First-principles data

Q: What does TASK give for Mg3MoN4 (space group Pmn21)?
A: The calculated E_g,dir^TASK − E_g,fund^TASK is 0.06 eV.

Task: estimate the TASK result for rhombohedral Ca3SiO5 (space group R3m).
Answer: calculated E_g,dir^TASK − E_g,fund^TASK 0.00 eV

Task: estimate the TASK result for wurtz-stannite Cu2MgSiSe4.
Answer: calculated E_g,dir^TASK − E_g,fund^TASK 0.00 eV

Q: What does TASK give for CuAl3As2Se2 (space group P-4m2)?
A: The calculated E_g,dir^TASK − E_g,fund^TASK is 0.00 eV.

Q: What does TASK give for ZnGaAlS4 (space group I-4)?
A: The calculated E_g,dir^TASK − E_g,fund^TASK is 0.29 eV.

Task: estimate the TASK result for Cd2Ge2AsP3 (space group C2).
Answer: calculated E_g,dir^TASK − E_g,fund^TASK 0.00 eV

Q: What does TASK give for Cu2GaBS4 (space group I-4)?
A: The calculated E_g,dir^TASK − E_g,fund^TASK is 0.11 eV.

Q: What does TASK give for RbScO2 (space group P63/mmc)?
A: The calculated E_g,dir^TASK − E_g,fund^TASK is 0.44 eV.